First-principles data

Task: estimate the r2SCAN+rVV10 result for Cs2 Hg1 I4 (space group P21/m, monoclinic).
Answer: K_0 11 GPa

Task: estimate the DFT-r2SCAN result for Ba3 O1 Sb2 (space group Pbam, orthorhombic).
Answer: theoretical smallest direct gap 0.74 eV

Q: What does DFT-HSE06 give for O4 Sn1 V1 (space group Cmmm, orthorhombic) (remark: the magnetic order is undecided)?
A: The net magnetic moment μ is 0.17 μB/atom.

Task: estimate the DFT-r2SCAN result for As1 Li1 O6 Te1 (space group P-31c, trigonal).
Answer: K_0 83 GPa

Task: estimate the DFT-HSE06 result for alpha-HgS.
Answer: theoretical band gap 2.21 eV
Experiment gives it a band gap of 2.1 eV (cinnabar (alpha), direct).

Task: estimate the DFT-HSE06 result for AlGeSe3 (space group P-31m).
Answer: theoretical smallest direct gap 2.52 eV

Task: estimate the r2SCAN+U result for ordered Ba0.5Sr0.5CuO2 (space group P4/mmm, tetragonal).
Answer: Λ_50 (r2SCAN+U phonon BTE, 300 K) 15.2 nm, four-phonon contribution to the total scattering rate of heat-carrying phonons at 300 K (BTE, r2SCAN+U) 6.5 % and r2SCAN+U lattice thermal conductivity at 300 K for a grain size of 50 nm, normalized to the bulk value 61.4 %

Task: estimate the DFT-r2SCAN result for a (310)-oriented Ta1 Tc3 V4 surface (space group Im-3m, cubic).
Answer: E_surf 3.32 J/m^2